DFT results

Q: What does DFT-LDA give for Na$_{2}$AgCl [No. 63] (remark: doubtful: it relaxed to a cell whose proportions differ from the given one's by over 8%)?
A: The volume is 22.1 Å³ per atom.

Q: What does SCAN give for PbCdSTe [No. 160]?
A: The electron effective mass is 0.38 electron masses.

Q: What does r2SCAN meta-GGA give for AuBiOS [No. 67]?
A: The density of states within about 0.2 eV of the Fermi level is 0.030 states/eV per atom.

Task: estimate the GGA-PBEsol result for ordered Sn$_{0.5625}$Si$_{0.4375}$ [No. 156].
Answer: volume 27.7 Å³ per atom

Q: What does GGA-PBEsol give for ordered In$_{0.5}$Al$_{0.5}$Bi [No. 31]?
A: The density is 6.675 g/cm³ and the mean distance to the nearest neighbour is 2.784 Å.

Task: estimate the r2SCAN meta-GGA result for Mn$_{2}$Ni$_{3}$Ge [No. 194].
Answer: formation energy -0.32 eV per atom

Q: What does r2SCAN meta-GGA give for Ag$_{2}$MgSnSTe$_{3}$ [No. 9]?
A: The theoretical band gap is 0.39 eV.

Q: What does EAM (force field) give for Ni$_{3}$Ag$_{7}$ [No. 12]?
A: The lowest optical phonon at the zone centre (negative if imaginary) is 57.02 cm⁻¹.

Task: estimate the DFT-LDA result for SbS [P-3m1] (+1% biaxial strain in the (0001) plane, other dimensions held).
Answer: theoretical band gap 0.00 eV

Q: What does MACE-MPA-0 (machine-learned potential) give for Pt3Ag2Cu2 [C2/m] (remark: without LO-TO splitting)?
A: The highest zone-center phonon is 187 cm⁻¹.

Task: estimate the GGA-PBEsol result for Nb$_{2}$Co$_{3}$Sn$_{2}$ [No. 160].
Answer: density 9.246 g/cm³, mean distance to the nearest neighbour 2.569 Å, lattice constant a 4.246 Å, lattice constant c 20.71 Å and mean distance from the Nb site to its first shell of neighbours 2.723 Å

Task: estimate the r2SCAN meta-GGA result for Cd$_{3}$CaO$_{4}$ [No. 65].
Answer: shear modulus (Hill average) 57.68 GPa, Young's modulus (Hill average) 152.1 GPa, Poisson's ratio (Hill average) 0.318, longitudinal speed of sound in a polycrystal 5.609 km/s and transverse speed of sound in a polycrystal 2.896 km/s

Task: estimate the GFN1-xTB (tight binding) result for Ga$_{5}$NAs$_{4}$ [No. 44].
Answer: shear modulus (Hill average) 32.63 GPa, Young's modulus (Hill average) 83.11 GPa, Poisson's ratio (Hill average) 0.274, Vickers hardness (empirical estimate) 4.926 GPa, longitudinal speed of sound in a polycrystal 4.505 km/s and transverse speed of sound in a polycrystal 2.515 km/s

Task: estimate the MVS result for HfMnGaC [P-6m2] (no spin).
Answer: density of states within about 0.2 eV of the Fermi level 0.882 states/eV per atom

Task: estimate the GGA-PBEsol result for KNaLiAg$_{3}$P$_{2}$ [No. 160] (remark: doubtful).
Answer: reflectance at 589 nm 38.84 % and extinction coefficient at 589 nm 1.617

Task: estimate the HSE06 hybrid DFT result for BaSr$_{2}$CaS$_{4}$ [No. 65] (ε$_{biax}$ = -2% in the (001) plane).
Answer: longest distance from Ba to its first shell of neighbours 3.116 Å and strain normal to the (001) plane 1.416 %